{"formula": "Mg3Au2In", "sg": "P4/mmm", "case": "(1 0 1)-oriented surface, 9.5 Å film", "xc": "r²SCAN", "average nearest-neighbor distance ⟨dNN⟩ [angstrom]": 2.791, "film thickness (nucleus to nucleus) [angstrom]": 7.957, "min. internuclear distance [angstrom]": 2.681}
{"formula": "cubic BaF2", "sg": "Fm-3m", "case": "Ca substituting for Ba, 1 in 8", "xc": "GGA-PBEsol", "substitutional energy [eV]": 0.40}
{"formula": "Hg3Zn5Te8", "sg": "Cm", "case": "neutral Te vacancy (site 3 of 6), 32-atom cell", "xc": "GGA-PBEsol", "calculated largest Eg near the Fermi energy [eV]": 0.633, "calculated gap between the highest occupied and lowest unoccupied levels [eV]": 0.633}
{"formula": "Pb2Sn2SeTe3", "sg": "C2/m", "case": "(100) surface, 21.8 Å film", "xc": "HSE06", "VBM depth below vacuum [eV]": 4.87}
{"formula": "InGa7P5As3", "sg": "Cm", "case": "neutral As vacancy (site 1 of 3), 32-atom cell, from the pure elements", "xc": "MS-B86bl", "remark": "doubtful: it includes the strain energy of another functional's geometry", "formation enthalpy [eV]": 3.10}
{"formula": "Zr3Sb4", "sg": "I4/mmm", "case": "Sc substituting for Zr (14-fold site), 1 in 15", "xc": "HSE06", "density of states N(E) averaged over approximately EF ± 0.4 eV [states/eV per atom]": 0.390}
{"formula": "In2Ga2AsSb3", "sg": "P3m1", "case": "(11-20)-oriented surface, 11.0 Å film", "xc": "r²SCAN", "surface energy per unit area [J/m2]": 0.32}
{"formula": "ordered Ge0.4Si0.6", "sg": "C2/c", "case": "(0 0 1)-oriented surface, 9.3 Å film, hydrogen-capped", "xc": "GGA-PBEsol", "CBM depth below vacuum [eV]": 3.54}
{"formula": "Fe2Ir", "sg": "C2/m", "xc": "HSE06", "density of states N(E) averaged over approximately EF ± 0.2 eV [states/eV per atom]": 0.363, "spin polarization P close to the Fermi level [%]": -24.32, "maximum local spin moment [μB]": 3.310}
{"formula": "La8As5P", "sg": "I-4", "case": "neutral As vacancy (site 2 of 2), 28-atom cell, from the pure elements", "xc": "GGA-PBEsol", "formation enthalpy [eV]": 3.83}
{"formula": "MgZn2O3", "sg": "C2221", "case": "Cu substituting for Mg, 1 in 8", "xc": "r²SCAN", "a-axis lattice constant [angstrom]": 4.481, "unit-cell edge length b [angstrom]": 13.76, "c-axis lattice parameter [angstrom]": 4.587, "average distance from the impurity site to the 4 nearest atoms [angstrom]": 1.973, "volumetric strain based on volume per atom [%]": -0.164}
{"formula": "Rh7Si", "sg": "Pmm2", "xc": "r²SCAN", "a-axis lattice constant [angstrom]": 4.334, "unit-cell edge length b [angstrom]": 5.395, "c-axis lattice parameter [angstrom]": 4.645, "mass density [g cm⁻³]": 11.44, "average nearest-neighbor distance ⟨dNN⟩ [angstrom]": 2.658, "mean bond length at the Si site for 12-fold coordination [angstrom]": 2.674}
{"formula": "ZrS2I2", "sg": "P-1", "case": "neutral I monovacancy (site 2 of 2), 30-atom cell", "xc": "HSE03", "calculated largest Eg near the Fermi energy [eV]": 0.988, "calculated gap between the highest occupied and lowest unoccupied levels [eV]": 0.711, "net spin magnetisation per cell [μB]": 1, "maximum local spin moment [μB]": 0.316}
{"formula": "Hf2Nb2C3", "sg": "C2/m", "case": "(001) surface, 10.7 Å film", "xc": "r²SCAN", "work function Φ [eV]": 3.57}
{"formula": "YAgSi", "sg": "Pnma", "xc": "HSEsol", "calculated energy band gap [eV]": 0.00}
{"formula": "Mg2Ir3Sb", "sg": "P-3m1", "case": "(10-10)-oriented surface, 11.5 Å film", "xc": "HSE06", "calculated energy band gap [eV]": 0.00}
{"formula": "potassium lanthanum sulfide", "sg": "R-3m", "case": "(11-20)-oriented surface, 8.5 Å film", "xc": "r2SCAN+D3(BJ)-ATM", "VBM depth below vacuum [eV]": 4.64}
{"formula": "Mg14YMn", "sg": "P-6m2", "case": "Pb on the Mg site (next to 12 Mg), 1 in 42", "xc": "HSE06", "density of states N(E) averaged over approximately EF ± 0.4 eV [states/eV per atom]": 0.401, "spin polarization P close to the Fermi level [%]": -5.44, "maximum local spin moment [μB]": 4.423}
{"formula": "uranium diarsenide", "sg": "P4/nmm", "case": "(1 0 0)-oriented surface, 5.9 Å film", "xc": "LDA", "density of states N(E) averaged over approximately EF ± 0.2 eV [states/eV per atom]": 2.158, "spin polarization P close to the Fermi level [%]": 83.76, "maximum local spin moment [μB]": 1.727}
{"formula": "Li2CdSiTe3Se", "sg": "Cm", "xc": "PET-OMAD-S (machine-learned potential)", "transverse elastic wave velocity in the polycrystal [km/s]": 1.603, "Debye temperature ΘD from the average sound velocity [K]": 176.4}
{"formula": "ZrTa3Ir4Si4", "sg": "Pm", "case": "Mn on the Ta site (next to 6 Ir, 5 Si and 4 Ta), 1 in 6", "xc": "HSE06", "density of states N(E) averaged over approximately EF ± 0.4 eV [states/eV per atom]": 0.325, "spin polarization P close to the Fermi level [%]": 0.79, "net spin magnetisation per cell [μB]": 3.82, "maximum local spin moment [μB]": 4.208}
{"formula": "Nb10Si6C", "sg": "P-31m", "case": "neutral C interstitial, 34-atom cell, from the pure elements", "xc": "HSE06", "remark": "doubtful: it includes the strain energy of another functional's geometry", "formation enthalpy [eV]": -0.34}
{"formula": "Rh4NiZn", "sg": "C2/m", "case": "(0 1 0)-oriented surface, 7.9 Å film", "xc": "LDA", "density of states N(E) averaged over approximately EF ± 0.2 eV [states/eV per atom]": 1.726}
{"formula": "Y9ZrIn6", "sg": "P1", "case": "middle pair", "xc": "r2SCAN+SOC", "density of states N(E) averaged over approximately EF ± 0.4 eV [states/eV per atom]": 0.845}